Calculated properties

CH$_{2}$CHC(O)CHCHCHC* + O* → CH$_{2}$CHC(O)CHCCHC* + OH* on Rh(111) was studied in harmonic transition-state theory on rev-vdW-DF2 (remark: this method missed its lab check on barriers), where its log10 of the forward rate constant in s⁻¹ at 200 °C, per site at unit coverages equals -1.9, its log10 of the forward rate constant in s⁻¹ at 300 °C, per site at unit coverages equals 0.8, its log10 of the forward rate constant in s⁻¹ at 400 °C, per site at unit coverages equals 2.7 and its lg(k$_{rev}$/s⁻¹) at 300 °C, site-normalised, unit coverages equals 3.1. Within harmonic transition-state theory on r²SCAN+rVV10//rev-vdW-DF2, the dissociation of adsorbed CHNH$_{2}$ into adsorbed CHNH and H on Mo(111) (remark: the same calculation in rev-vdW-DF2 missed its lab check on barriers) is found to have a log10 of the rate constant of the forward reaction in s⁻¹ at 200 °C of 7.0, a log10 of the rate constant of the forward reaction in s⁻¹ at 300 °C of 8.1, a log10 of the rate constant of the forward reaction in s⁻¹ at 400 °C of 8.9 and a lg(k$_{rev}$/s⁻¹) at 300 °C, site-normalised, unit coverages of -0.6. Within harmonic transition-state theory on RPBE//rev-vdW-DF2, the reaction CH3CO* → CH3* + CO* on Ru(10-11) is found to have a log10 of the rate constant of the forward reaction in s⁻¹ at 200 °C of 2.6, a log10 of the rate constant of the forward reaction in s⁻¹ at 300 °C of 4.5, a log10 of the rate constant of the forward reaction in s⁻¹ at 400 °C of 5.9 and a lg(k$_{rev}$/s⁻¹) at 300 °C, site-normalised, unit coverages of -1.9. Within harmonic transition-state theory on optB88-vdW//rev-vdW-DF2, the reaction Ir(C2H4)(acac)* → Ir(acac)* + C2H4* on Ir(111) (acac: acetylacetonate) (remark: the same calculation in rev-vdW-DF2 missed its lab check on barriers; the barrier may be too low, as DFT didn't follow the whole path) is found to have a log10 of the rate constant of the forward reaction in s⁻¹ at 200 °C of 4.6, a log10 of the rate constant of the forward reaction in s⁻¹ at 300 °C of 6.0, a log10 of the rate constant of the forward reaction in s⁻¹ at 400 °C of 7.0 and a lg(k$_{rev}$/s⁻¹) at 300 °C, site-normalised, unit coverages of 7.5.